Computed values

Compound  Space group  System  Method  Lattice thermal conductivity [W/(m K)]  Isotopically pure lattice thermal conductivity [W/(m K)]  Lattice thermal conductivity in 100 nm grains [W/(m K)]  Lattice thermal diffusivity [mm²/s]  Isochoric heat capacity [MJ/(m³ K)]  Heat capacity weighted anharmonic linewidth percent of frequency
LaAgO$_{2}$  P6$_{3}$/mmc  at T = 300 K  r²SCAN  11  11  5.9  5.8  1.84  2.5